Computed values

With r²SCAN, we obtain for Rh on Cd's site in zinc-blende CdS [F-43m] a distance from the Rh atom to its nearest neighbour, S (charge +1) of 2.31 Å, a displacement of the Rh atom from the lattice site (charge +1) of 0.03 Å, a distance from the Rh atom to its nearest neighbour, S (charge 0) of 2.42 Å and a displacement of the Rh atom from the lattice site (charge 0) of 0.04 Å.